Simulation summary

Compound & Space group & Case & Functional & Remark & ¹⁷O NQCC [MHz] & Local spin population from Voronoi analysis [electrons] \\
\hline
HfO2 & Pca21, orthorhombic & defect pair of lanthanum on the hafnium site and tantalum on the hafnium site (La(Hf)–Ta(Hf)), charge -1, spin 1/2, about C1 symmetry, nucleus: O with 1 Ta at 2.13 Å and 3 Hf at 2.14 to 2.23 Å, 2.13 Å from the atom with the most spin & r²SCAN on HSE06 geometries & the electron may be partly the host's own & -1.43 & 0.035 \\